{"compound": "Si2CGe", "space_group": "Cm", "system": "+3.6% shear strain between [010] and [001]", "method": "GFN1-xTB (tight binding)", "near-Fermi-level density of states (DOS, window half-width ≈ 0.2 eV) [states/eV per atom]": 0.053, "strain energy [meV atom⁻¹]": 4.575, "shearing stress [GPa]": 2.501}
{"compound": "zinc-blende FeN", "system": "at 3 GPa", "method": "DFT (LDA)", "remark": "doubtful", "near-Fermi-level density of states (DOS, window half-width ≈ 0.2 eV) [states/eV per atom]": 0.624, "mean Fermi speed [10⁵ m/s]": 3.813}
{"compound": "RbGaCuN2", "space_group": "P-4m2", "system": "+2% uniaxial strain along [001]", "method": "DFT (LDA)", "near-Fermi-level density of states (DOS, window half-width ≈ 0.2 eV) [states/eV per atom]": 0.790, "strain energy [meV atom⁻¹]": 1.389}
{"compound": "A15 PbV3", "space_group": "Pm-3n", "system": "-1.6% [111] uniaxial strain", "method": "SCAN", "near-Fermi-level density of states (DOS, window half-width ≈ 0.2 eV) [states/eV per atom]": 1.137}
{"compound": "Au2Cu2InAg", "space_group": "I4mm", "method": "DFT-r2SCAN", "near-Fermi-level density of states (DOS, window half-width ≈ 0.2 eV) [states/eV per atom]": 0.318}
{"compound": "trigonal Si2Sr", "space_group": "P-3m1", "system": "at the lattice parameters of CaSi2", "method": "rSCAN", "near-Fermi-level density of states (DOS, window half-width ≈ 0.2 eV) [states/eV per atom]": 0.197, "mean Fermi speed [10⁵ m/s]": 6.527}
{"compound": "hexagonal GeIr4Si", "space_group": "P-6m2", "system": "at 2.5 GPa", "method": "DFT-PBEsol", "near-Fermi-level density of states (DOS, window half-width ≈ 0.2 eV) [states/eV per atom]": 0.486}
{"compound": "ScVHg", "space_group": "I4mm", "method": "DFT-r2SCAN", "remark": "not the ground state", "near-Fermi-level density of states (DOS, window half-width ≈ 0.2 eV) [states/eV per atom]": 0.580, "mean Fermi speed [10⁵ m/s]": 3.616, "electron spin polarization in an energy window around EF [%]": 31.08, "maximum spin magnetic moment on a single atom [μB]": 1.148}
{"compound": "orthorhombic Si2TiZr", "space_group": "Pmmm", "system": "at 8 GPa", "method": "DFT-r2SCAN", "near-Fermi-level density of states (DOS, window half-width ≈ 0.2 eV) [states/eV per atom]": 0.434, "mean Fermi speed [10⁵ m/s]": 5.585}
{"compound": "orthorhombic CuNi", "space_group": "Cmmm", "method": "DFT-PBEsol", "remark": "doubtful", "near-Fermi-level density of states (DOS, window half-width ≈ 0.2 eV) [states/eV per atom]": 0.871}
{"compound": "rutile O2V", "space_group": "P4_2/mnm", "method": "DFT-PBE", "near-Fermi-level density of states (DOS, window half-width ≈ 0.2 eV) [states/eV per atom]": 0.791}
{"compound": "Mn3Ni3SbP2", "space_group": "P-6", "system": "+1.2% biaxial strain in the (0001) plane", "method": "DFT-PBE", "near-Fermi-level density of states (DOS, window half-width ≈ 0.2 eV) [states/eV per atom]": 0.747, "electron spin polarization in an energy window around EF [%]": -44.80, "maximum spin magnetic moment on a single atom [μB]": 2.429, "strain energy [meV atom⁻¹]": 2.512, "average in-plane stress (tensile positive) [GPa]": 2.431}